DFT results

formula  space group  case  theory  remark  computed band gap energy E<sub>g</sub> of the photodiode material [eV]
cubic mercury indium oxide (HgIn<sub>2</sub>O<sub>4</sub>)  Fd-3m  wavelength: 520, thickness: 2000, diameter: 50, bias: 3, gap: HSE06, bands: semilocal, hole mobility: 20  HSE06, with r²SCAN's spin-orbit correction  with an input set by hand  1.55
monoclinic BaMoTeO<sub>5</sub>F<sub>2</sub>  P2<sub>1</sub>/c  -  HSE06, with r²SCAN's spin-orbit correction  -  3.89
monoclinic rubidium indium sulfide (RbIn<sub>3</sub>S<sub>5</sub>)  P2/m  wavelength: 355, thickness: 2000, diameter: 50, bias: 3, gap: HSE06, bands: hse06  HSE06, with r²SCAN's spin-orbit correction  -  2.11
orthorhombic Na<sub>2</sub>SiO<sub>3</sub> (sodium metasilicate)  Cmc2<sub>1</sub>  -  HSE06, without spin-orbit coupling  -  5.75
cubic barium tin oxide  Pm-3m  wavelength: 266, thickness: 1000, diameter: 30, bias: 2, gap: G0W0, bands: semilocal  G₀W₀@r²SCAN, with r²SCAN's spin-orbit correction  -  2.97
tetragonal silver indium telluride (AgIn<sub>5</sub>Te<sub>8</sub>)  P-42m  -  HSE06, with r²SCAN's spin-orbit correction  -  0.92
monoclinic Ba<sub>5</sub>B<sub>4</sub>O<sub>10</sub>F<sub>2</sub>  C2/c  -  HSE06, with r²SCAN's spin-orbit correction  -  6.34
tetragonal BaC<sub>4</sub>O<sub>4</sub> (barium squarate)  I4/mcm  -  HSE06, with r²SCAN's spin-orbit correction  -  4.15